Q: What does the mean of r²SCAN and BEEF-vdW give for chemisorbed oxygen on Ru(0001) dosed at 400 K with 3 L of O$_{2}$?
A: The differential adsorption energy of atomic oxygen at the coverage reached is -2.85 eV and the average oxygen chemisorption energy is -2.84 eV.

Task: estimate the r²SCAN (VASP, relaxed, test path: True) result for the Si jump along the Si(IV)–O–Si(IV) linkage in the amorphous SiO$_{2}$ network (model G, crossing no. 21, Si–O–Si angle of 130°).
Answer: formation energy referenced to the atom in crystalline Si 3.09 eV and migration barrier 2.52 eV

Task: estimate the PET-MAD (a learned potential) result for O on Pt/Au/Pt(111) (ε = +3.3%).
Answer: adsorption energy of atomic oxygen at 1/4 monolayer coverage -2.44 eV, adsorption energy of oxygen on increasing the coverage from 1/4 to 1/2 ML -1.62 eV, adsorption energy of oxygen on increasing the coverage from 1/2 to 1 ML -0.405 eV and perpendicular O vibrational frequency at 1/4 ML 389 cm-1

Q: What does OrbMol (a learned potential, on PBE0 structures) give for CO release from H$_{3}$Si-OCF?
A: The activation energy is 0.583 eV and the reaction energy ΔE is -2.223 eV.